First-principles data

Within PET-OMat-S (machine-learned potential), Ag3 Au1 Sn1 (Cm, no. 8) is found to have a GH of 16.40 GPa, a VRH Young's modulus of 46.12 GPa, a ΔE_mix vs. I4/m Ag4Sn and I4/m Au4Sn of -25.65 meV per atom, a Poisson's ratio from the Hill-averaged bulk and shear moduli of 0.406, a polycrystalline longitudinal elastic wave velocity vl of 3.059 km s⁻¹ and a transverse elastic wave velocity in the polycrystal of 1.215 km s⁻¹.
Cd1 Hg1 O6 V2 (P1, no. 1) was studied in r2SCAN+D3(BJ), where its GH equals 15.68 GPa, its VRH Young's modulus equals 42.93 GPa, its highest Gamma-point phonon wavenumber of the calculated cell equals 1003 cm^-1, its Poisson's ratio from the Hill-averaged bulk and shear moduli equals 0.369, its polycrystalline longitudinal elastic wave velocity vl equals 3.638 km s⁻¹ and its transverse elastic wave velocity in the polycrystal equals 1.659 km s⁻¹.
Within MACE-MPA-0 (machine-learned potential), C2 Nb3 P2 Ti1 (P3m1, no. 156) is found to have a GH of 129.8 GPa, a VRH Young's modulus of 328.1 GPa, an elastic stiffness constant C11 of 372.4 GPa, an elastic stiffness constant C12 of 128.0 GPa, an elastic stiffness constant C13 of 176.3 GPa and an elastic stiffness constant C33 of 377.4 GPa.
Sc8P2TeSeS4 (C2/m) was studied in PET-MAD-S 1.6 (machine-learned potential), where its GH equals 52.59 GPa, its VRH Young's modulus equals 131.7 GPa, its highest Gamma-point phonon wavenumber of the calculated cell equals 346.5 cm^-1, its ΔE_mix vs. Imma Sc4PSeS2 and Imma Sc4PTeS2 equals -8.645 meV per atom, its Poisson's ratio from the Hill-averaged bulk and shear moduli equals 0.252 and its polycrystalline longitudinal elastic wave velocity vl equals 6.254 km s⁻¹.